Calculated properties

| Compound | Space group | Case | Functional | Occupied surface-state energy relative to the VBM [eV] | Mean of the two principal surface stresses (tension positive) [N/m] |
|---|---|---|---|---|---|
| BrCsF(101) slab | No. 139 | Cs termination above F | r²SCAN+rVV10 | 0.28 | 0.0 |